Task: estimate the PET-OMAD-S (machine-learned potential) result for the Y-Zn-Al compound Y₂ZnAl (P4/mmm).
Answer: heat of formation -0.4 eV/atom